{"compound": "CaAg2ZrF8(100)", "space_group": "I-4, No. 82", "system": "top layer F, then F and 2 F, from the bulk band edges", "method": "DFT-r2SCAN", "ionisation energy [eV]": 6.32}
{"compound": "CaMg4Sn2(110)", "space_group": "P42/mnm, No. 136", "system": "top layer Ca2Sn2, then 2 Mg", "method": "DFT-r2SCAN", "E_vac − EF [eV]": 3.51}
{"compound": "BaRhRuO6(10-11)", "space_group": "P312, No. 149", "system": "top layer 2 O, then Ru and, on the other side, top layer 2 O, then Rh", "method": "DFT-r2SCAN", "average surface energy [J m-2]": 0.68, "half the trace of the mean surface stress tensor (tensile positive) [N/m]": 0.2}
{"compound": "CdZn3Se4", "space_group": "Amm2", "system": "Li on Zn's site, site 2a at 0 0 0.5", "method": "DFT-HSE06", "acceptor level (0/−) above Ev [eV]": 0.06, "acceptor level (0/−) below Ec [eV]": 1.97}
{"compound": "ordered AlAs0.5P0.5(001)", "space_group": "P-4m2, No. 115", "system": "top layer half a layer of Al, then P, from the bulk band edges", "method": "DFT-HSE06", "electron affinity χ [eV]": 3.96}
{"compound": "CdSbS2Cl", "space_group": "Pnma, No. 62", "system": "Li_{Cd}, under the most favorable growth conditions for the defect", "method": "r²SCAN with HSE06 band edges", "E_form at the VBM (q = 0) [eV]": 1.31, "E_form at the VBM (q = -1) [eV]": 1.35}
{"compound": "ZrSnS3", "space_group": "Pnma, No. 62", "system": "V_{Sn}^×, in the tin-rich limit", "method": "r²SCAN+rVV10", "formation energy E_f [eV]": 2.57}
{"compound": "BaPd5", "space_group": "P6/mmm", "system": "(10-10) surface, ending in BaPd over Pd", "method": "DFT-r2SCAN", "E_vac − EF [eV]": 2.57}
{"compound": "Ca4GeSe5(100)", "space_group": "I4, No. 79", "system": "top layer CaSe, then CaSe and CaSe, from the bulk band edges", "method": "r²SCAN+rVV10", "electron affinity χ [eV]": 2.20}
{"compound": "Hf3Ni4Sb4(101)", "space_group": "I-42m, No. 121", "system": "top layer half a layer of Sb, then Ni, from the bulk band edges", "method": "DFT-r2SCAN", "electron affinity χ [eV]": 3.85}
{"compound": "Sr7Os4O19", "space_group": "C2/m", "system": "(010) surface, ending in half a plane of O over Sr7Os4O7, 12 O and Sr7Os4O7", "method": "DFT-r2SCAN", "E_vac − EF [eV]": 4.53}
{"compound": "FeNiP", "space_group": "P-62m, No. 189", "system": "V_{P}^×, Wyckoff position 2d (1/3, 2/3, 0.5), P-rich conditions", "method": "DFT-r2SCAN", "formation energy before relaxation [eV]": 2.44, "change in net magnetisation [Bohr magnetons]": 0.1}